{"formula": "substitutional hydrogen on an oxygen site, H_O, in amorphous indium tin zinc oxide (In:Sn:Zn = 4:1:1)", "case": "total charge -1, r(H–In)₁ = 1.74 Å, r(H–In)₂ = 2.44 Å, r(H···O) = 2.53 Å to the nearest O", "xc": "r²SCAN", "remark": "a learned potential made the glass; this method's wavenumbers just missed their lab check", "highest hydrogen mode frequency, harmonic [cm-1]": 1633, "Bader charge of H [e]": -0.37}
{"formula": "interstitial H in amorphous In-W-Zn oxide (In:W:Zn = 3:1:2)", "case": "charge -1, with H bonded to Zn at 1.68 Å, In at 1.93 Å, and 2.74 Å from the nearest O", "xc": "r²SCAN", "remark": "a learned potential made the glass; this method's wavenumbers just missed their lab check", "highest hydrogen mode frequency, harmonic [cm-1]": 1466, "Bader charge of H [e]": -0.45}
{"formula": "O vacancy holding one H in amorphous Sn-Zn oxide (Sn:Zn = 1:1)", "case": "total charge +1, r(H–Zn)₁ = 1.62 Å, r(H–Zn)₂ = 1.86 Å, r(H···O) = 2.61 Å to the nearest O", "xc": "r²SCAN", "remark": "a learned potential made the glass; this method's wavenumbers just missed their lab check", "highest hydrogen mode frequency, harmonic [cm-1]": 1619, "Bader charge of H [e]": -0.45}
{"formula": "interstitial hydrogen in amorphous tin zinc oxide (Sn:Zn = 1:2)", "case": "-1 charge state, H–Sn and H–Zn bond lengths 1.72 and 1.78 Å, shortest H···O distance 2.23 Å", "xc": "r²SCAN", "remark": "a learned potential made the glass; this method's wavenumbers just missed their lab check", "highest hydrogen mode frequency, harmonic [cm-1]": 1938, "Bader charge of H [e]": -0.39}